## NaSrIn3P4 in P-43m, neutral P-on-In antisite, 36-atom cell
PBE results
mean outward shift of the defect site's first shell of neighbours: -0.250 Å
largest shift of a host atom: 0.252 Å

## fluorite-type PtAl2 in Fm-3m, neutral Al-on-Pt antisite, 24-atom cell
PBEsol results
mean outward shift of the defect site's first shell of neighbours: 0.087 Å
largest shift of a host atom: 0.087 Å

## CoS2 in Pa-3, neutral Co vacancy, 24-atom cell
PBEsol results
mean outward shift of the defect site's first shell of neighbours: 0.034 Å
largest shift of a host atom: 0.070 Å

## monoclinic ZrO₂, neutral vacancy on the O sublattice (VO) (4-fold site), supercell of 24 atoms
PBE results
mean outward shift of the defect site's first shell of neighbours: 0.004 Å
largest shift of a host atom: 0.074 Å